Task: estimate the PBEsol result for ZrSiC$_2$ in P3m1 (-1% isotropic strain within the (0001) plane).
Answer: E$_{strain}$ 2.791 meV/atom and average in-plane stress (tensile positive) -3.277 GPa

Task: estimate the PBE result for NaLiNb$_2$O$_6$ in R3 (sheared by +2.25% between the [0001] and [1-100] axes).
Answer: E$_{strain}$ 0.566 meV/atom and tangential stress 0.693 GPa

Task: estimate the SevenNet-l3i5 (machine-learned potential) result for Cr2CN in P-6m2 (-4.5% uniaxial strain along [0001], other dimensions held).
Answer: E$_{strain}$ 38.37 meV/atom and stress along the uniaxial loading direction (positive for tension) -29.78 GPa

Task: estimate the LDA result for a sheet of Ge2SSe (+1% uniaxial strain in its plane, at right angles to a shortest lattice vector).
Answer: E$_{strain}$ 0.187 meV/atom and 2D uniaxial stress σ (positive in tension) 0.213 N/m

Q: What does GFN1-xTB (tight binding) give for GaAl$_2$PAs$_2$ in Cm (-0.75% isotropic strain within the (001) plane)?
A: The E$_{strain}$ is 0.860 meV/atom and the average in-plane stress (tensile positive) is -0.830 GPa.

Q: What does MACE-MPA-0+D3(BJ) (machine-learned potential) give for YLuSi$_2$O$_7$ in C2 (+2% uniaxial deformation along [001])?
A: The E$_{strain}$ is 2.074 meV/atom and the stress along the uniaxial loading direction (positive for tension) is 2.631 GPa.

Task: estimate the PET-OMat-S (machine-learned potential) result for Cr$_2$WMoN$_4$ in P3m1 (-2.4% isotropic strain within the (0001) plane).
Answer: E$_{strain}$ 21.82 meV/atom and average in-plane stress (tensile positive) -16.64 GPa

Q: What does PET-OMat-S+D3(BJ) (machine-learned potential) give for Ga$_4$Te$_3$S in P3m1 (-3% isotropic strain within the (0001) plane)?
A: The E$_{strain}$ is 15.42 meV/atom and the average in-plane stress (tensile positive) is -3.127 GPa.

Task: estimate the MACE-MPA-0 (machine-learned potential) result for BeZnS$_2$ in P3m1 (-1.5% isotropic strain within the (0001) plane).
Answer: E$_{strain}$ 4.079 meV/atom and average in-plane stress (tensile positive) -2.581 GPa

Task: estimate the PET-MAD-S 1.6 (machine-learned potential) result for M'-YTaO$_4$ (under biaxial strain of +2.4% in the (001) plane, other dimensions fixed).
Answer: E$_{strain}$ 13.96 meV/atom and average in-plane stress (tensile positive) 7.088 GPa

Task: estimate the CHGNet 0.3.0 (machine-learned potential) result for ZrO2 in P42/nmc (-2.4% biaxial strain in the (001) plane).
Answer: E$_{strain}$ 17.60 meV/atom and average in-plane stress (tensile positive) -10.45 GPa

Q: What does PET-OMat-S (machine-learned potential) give for Na$_2$HfMoO$_6$ in R3 (+0.5% uniaxial deformation along [1-100])?
A: The E$_{strain}$ is 0.062 meV/atom and the stress along the uniaxial loading direction (positive for tension) is 0.968 GPa.